First-principles data

a-InGaZnO4 obtained at a quenching rate of 3 K ps⁻¹, O atom (neighbours Ga at 1.81 Å (which has 4 O), Ga at 1.89 Å (4 O), In at 2.15 Å (6 O)), quenched structure 5, no defects, broadening of 1 eV, energy axis shifted so the ZnO peak matches experiment by r2SCAN with a full core hole (remark: not checked against measurements; a learned potential made the glass) => X-ray absorption cross-section σ at O K-edge peak 1 of 2 1.08 Mb, O K-edge XAS intensity at the top of peak 2 of 2 (as a cross section) 1.00 Mb
In-Ga-Zn oxide (amorphous, 2:3:1 metal atomic ratio), O atom (neighbours Ga at 1.87 Å (which has 4 O), Zn at 1.89 Å (4 O), In at 2.15 Å (6 O), In at 2.20 Å (6 O); 3.97 Å from the defect) at an O vacancy (charge 0; the missing O was bonded to 1 In and 2 Ga; nearest metals In at 1.3 Å, Ga at 1.8 Å, Ga at 2.4 Å, In at 3.3 Å and Zn at 3.5 Å), broadened by 1 eV, energy scale aligned to the experimental peak of ZnO by r2SCAN with a full core hole (remark: not checked against measurements; a learned potential made the glass) => X-ray absorption cross-section σ at O K-edge peak 1 of 3 0.96 Mb, O K-edge XAS intensity at the top of peak 2 of 3 (as a cross section) 0.96 Mb, σ_abs at the 3rd of 3 O K-edge peaks 0.77 Mb
gallium zinc oxide (amorphous, 1 Ga per 1 Zn), O atom (of a hydroxyl; neighbours Zn at 1.96 Å (which has 4 O), Zn at 2.04 Å (4 O), Zn at 2.12 Å (4 O); H at 0.979 Å; 0.98 Å from the defect) at interstitial H (charge +1; as a hydroxyl; nearest metals Zn at 2.4 Å, Zn at 2.4 Å, Zn at 2.6 Å, Ga at 2.7 Å and Zn at 2.7 Å), broadened by 1 eV, energy scale aligned to the experimental peak of ZnO by r2SCAN with a full core hole (remark: not checked against measurements; a learned potential made the glass; includes a lasting rearrangement of the glass) => X-ray absorption cross-section σ at O K-edge peak 1 of 3 1.33 Mb, O K-edge XAS intensity at the top of peak 2 of 3 (as a cross section) 1.30 Mb, σ_abs at the 3rd of 3 O K-edge peaks 0.50 Mb
indium gallium oxide (amorphous, 1 In per 2 Ga), O atom (of a hydroxyl; neighbours Ga at 1.87 Å (which has 4 O), Ga at 2.20 Å (5 O), Ga at 2.31 Å (5 O); H at 1.008 Å; 1.01 Å from the defect) at interstitial H (charge +1; as a hydroxyl; nearest metals Ga at 2.2 Å, Ga at 2.4 Å, Ga at 2.7 Å, Ga at 2.7 Å and Ga at 2.8 Å), broadened by 1 eV, energy scale aligned to the experimental peak of ZnO by r2SCAN with a full core hole (remark: not checked against measurements; a learned potential made the glass; includes a lasting rearrangement of the glass) => X-ray absorption cross-section σ at O K-edge peak 1 of 2 1.07 Mb, O K-edge XAS intensity at the top of peak 2 of 2 (as a cross section) 1.66 Mb